DFT results

compound  space group  method  remark  result
Zr5O2N5  C2/m  r2SCAN  -  E_f -2.27 eV per atom
GeSe  Cmcm  r2SCAN+D4  -  4-phonon to total scattering rate ratio for heat-carrying modes (phonon BTE, r2SCAN, 300 K) 27.6 %; mean free path above which phonons carry half of the heat at 300 K (Boltzmann transport, r²SCAN) 18.1 nm; κ_L enhancement of the isotopically pure crystal over natural abundance at 300 K in r2SCAN with van der Waals interactions 3.6 %
Tm2Mo3Si4(010) slab  P2_1/c  r2SCAN  -  surface formation energy 2.24 J m-2
ordered ScMg0.5Zn1.5(111) slab  P4/mmm  r2SCAN  -  surface formation energy 1.31 J m-2
Pb7GeO16  Immm  r2SCAN  -  density 9.15 g cm⁻³; signed distance to the hull of all other phases (positive above) 41 meV/atom; cohesive energy 3.91 eV per atom
Ba3NbAs3O  Pnma  r2SCAN  -  mean atomic volume 32.2 A^3/atom
MnCo  R-3m  r2SCAN  the magnetic order is undecided  magnetic moment per atom 0.00 Bohr magnetons per atom
ScGeSi  Cmcm  linear response in r2SCAN  -  r2SCAN electron-phonon coupling constant λ including any spin-orbit correction 0.43
La5As4S  I4/m  r2SCAN  -  E_f -1.99 eV per atom
ordered Mg0.2Hg0.8Te  I-4  HSE06  -  mean atomic volume 35.0 A^3/atom
YCoGa2  Cmmm  r2SCAN+rVV10  -  density 6.72 g cm⁻³; signed distance to the hull of all other phases (positive above) 39 meV/atom; cohesive energy 4.40 eV per atom; electronic DOS g(E_F) 0.48 per eV per atom
Lu5Ni2Sb  I4/mcm  r2SCAN  -  bulk elastic modulus 75 GPa